{"formula": "tetragonal (P42/nmc) Hf0.5Zr0.5O2 with Sn on 18.8% of the cation sites", "case": "stress-free, one quasi-random Hf13Zr13Sn6O64 cell", "xc": "PBEsol", "remark": "not checked against measurements; the atoms moved further after the cell was relaxed, which leaves some stress", "ε_∞ (mean)": 5.26}
{"formula": "wurtzite Al0.75Sc0.25N alloyed with Y at 16.7% of the cation sites", "case": "(0001) film, +2% epitaxial strain, one Al28Sc12Y8N48 SQS supercell", "xc": "r²SCAN+rVV10", "effective coordination number of Al": 3.9, "mean bond length at Al sites [Å]": 1.929, "effective coordination number of Y": 4.2, "mean bond length at Y sites [Å]": 2.242, "effective coordination number of Sc": 4.1, "mean bond length at Sc sites [Å]": 2.117}
{"formula": "gaseous SnHI⁺", "case": "doublet, cation of: hydridoiodotin", "xc": "ωB97X-D3(BJ)", "zero-point energy [eV]": 0.152}
{"formula": "H-terminated Si(100)-(2×1) (one H per dimer atom)", "case": "surface Si atom (bonded to 3 Si, and to Hf of the adsorbate; level with the adsorbate-free surface's top heavy atom) beside the adsorbed product of the step Si-H* + HfCl4 → Si-HfCl3* + HCl, adsorption density 0.85 nm⁻²", "xc": "r²SCAN on r²SCAN+rVV10 geometries", "remark": "the product may have lower forms", "net Bader charge of the silicon atom in the ground state [e]": -0.31, "Si Bader charge (core-hole state, incl. hole charge) [e]": -1.41}